{"formula": "CaMgRuH6", "sg": "F-43m", "case": "Fe substituting for Ru, 1 in 4", "xc": "B3PW91", "calculated largest Eg near the Fermi energy [eV]": 4.069, "calculated highest occupied to lowest unoccupied eigenvalue gap [eV]": 4.069}